When La2Al in P-62m, No. 189 is calculated with DFT (r2SCAN), the (ρλ)_max (worst transport axis) is 60.8 ×10⁻¹⁶ Ω m² and the charge-current spin polarization P_j is 88 %.
We ran DFT (r2SCAN) on Y3Ni4Si4 in Immm and found that its (ρλ)_max (worst transport axis) is 27.2 ×10⁻¹⁶ Ω m².
We ran DFT (r2SCAN) on InGa2Sn in P4/mmm, No. 123 and found that its (ρλ)_max (worst transport axis) is 7.12 ×10⁻¹⁶ Ω m².
When IrPt4Zn5 in P4/mmm, No. 123 is calculated with DFT (r2SCAN), the (ρλ)_max (worst transport axis) is 11.2 ×10⁻¹⁶ Ω m².
We ran DFT (r2SCAN) on Zr3Co6Si5 in Pmmn and found that its (ρλ)_max (worst transport axis) is 143 ×10⁻¹⁶ Ω m² and its charge-current spin polarization P_j is 14 %.
When La2PtAuAl6 in P4mm is calculated with DFT (r2SCAN), the (ρλ)_max (worst transport axis) is 23.1 ×10⁻¹⁶ Ω m².
When Ni9RuAl2 in P4/mmm, No. 123 is calculated with DFT (r2SCAN), the (ρλ)_max (worst transport axis) is 12.7 ×10⁻¹⁶ Ω m² and the charge-current spin polarization P_j is 52 %.
When La6SnAs2Te3 in C2/m, No. 12 is calculated with r2SCAN+rVV10, the (ρλ)_max (worst transport axis) is 32.6 ×10⁻¹⁶ Ω m².
We ran DFT (r2SCAN) on ordered Hf2.5Zr2.5Sn3 in Amm2, No. 38 and found that its (ρλ)_max (worst transport axis) is 38.3 ×10⁻¹⁶ Ω m².
When Ca4Ag3Au2 in P-3m1, No. 164 is calculated with DFT (r2SCAN), the (ρλ)_max (worst transport axis) is 21.5 ×10⁻¹⁶ Ω m².
When Ca3Au8Sn3 in C2/m, No. 12 is calculated with DFT (r2SCAN), the (ρλ)_max (worst transport axis) is 25.6 ×10⁻¹⁶ Ω m².
We ran DFT (r2SCAN) on VMo2 in Cmcm, No. 63 and found that its (ρλ)_max (worst transport axis) is 9.19 ×10⁻¹⁶ Ω m².
When Y2IrGa6 in C2/m, No. 12 is calculated with DFT (r2SCAN), the (ρλ)_max (worst transport axis) is 23.9 ×10⁻¹⁶ Ω m².
We ran DFT (r2SCAN) on Zr5Fe4Co in P4/mmm, No. 123 and found that its (ρλ)_max (worst transport axis) is 24.6 ×10⁻¹⁶ Ω m².
When Y3RhAg in C2/m is calculated with DFT (r2SCAN), the (ρλ)_max (worst transport axis) is 28.3 ×10⁻¹⁶ Ω m².
When TaCrPt2 in P4/mmm, No. 123 is calculated with DFT (r2SCAN), the (ρλ)_max (worst transport axis) is 10.9 ×10⁻¹⁶ Ω m² and the charge-current spin polarization P_j is -44 %.
When Y2Bi in P4/nmm, No. 129 is calculated with r2SCAN+rVV10, the (ρλ)_max (worst transport axis) is 82.1 ×10⁻¹⁶ Ω m² and the charge-current spin polarization P_j is 13 %.
When Fe3Pd12Cu in P4/mmm, No. 123 is calculated with DFT (r2SCAN), the (ρλ)_max (worst transport axis) is 13.2 ×10⁻¹⁶ Ω m² and the charge-current spin polarization P_j is 57 %.
We ran DFT (r2SCAN) on La2Pd9Bi in P4/mmm and found that its (ρλ)_max (worst transport axis) is 53.1 ×10⁻¹⁶ Ω m².
When Pd6CuAg in P4/mmm is calculated with DFT (r2SCAN), the (ρλ)_max (worst transport axis) is 7.75 ×10⁻¹⁶ Ω m² and the charge-current spin polarization P_j is 9 %.
We ran DFT (r2SCAN) on V4Mo3Cr2 in C2/m, No. 12 and found that its (ρλ)_max (worst transport axis) is 9.27 ×10⁻¹⁶ Ω m².
When LaRhGa2 in Cmmm, No. 65 is calculated with DFT (r2SCAN), the (ρλ)_max (worst transport axis) is 27.2 ×10⁻¹⁶ Ω m².
We ran DFT (r2SCAN) on Li2SrYF8 in I-4 and found that its (ρλ)_max (worst transport axis) is 180 ×10⁻¹⁶ Ω m² and its charge-current spin polarization P_j is -100 %.
When PdAg3Au2 in P6/mmm, No. 191 is calculated with DFT (r2SCAN), the (ρλ)_max (worst transport axis) is 17.7 ×10⁻¹⁶ Ω m².
We ran DFT (r2SCAN) on HfTaAl2 in P4/mmm, No. 123 and found that its (ρλ)_max (worst transport axis) is 9.99 ×10⁻¹⁶ Ω m².
When VRhPt14 in P4/mmm is calculated with DFT (r2SCAN), the (ρλ)_max (worst transport axis) is 8.28 ×10⁻¹⁶ Ω m² and the charge-current spin polarization P_j is 3 %.
We ran DFT (r2SCAN) on V3As2 in P4/m, No. 83 and found that its (ρλ)_max (worst transport axis) is 47.4 ×10⁻¹⁶ Ω m² and its charge-current spin polarization P_j is 13 %.
We ran r2SCAN+rVV10 on La6AsS5 in C2/m and found that its (ρλ)_max (worst transport axis) is 15.7 ×10⁻¹⁶ Ω m².
We ran r2SCAN+rVV10 on Ca3Sb4 in Cmcm, No. 63 and found that its (ρλ)_max (worst transport axis) is 78.0 ×10⁻¹⁶ Ω m².
When Sc4Rh2PdGa in R-3m, No. 166 is calculated with DFT (r2SCAN), the (ρλ)_max (worst transport axis) is 13.8 ×10⁻¹⁶ Ω m².
We ran DFT (r2SCAN) on Ti2Ni2Ir2GaAl in P-4m2 and found that its (ρλ)_max (worst transport axis) is 43.4 ×10⁻¹⁶ Ω m².
When Y6AsSe5 in C2/m, No. 12 is calculated with DFT (r2SCAN), the (ρλ)_max (worst transport axis) is 20.5 ×10⁻¹⁶ Ω m².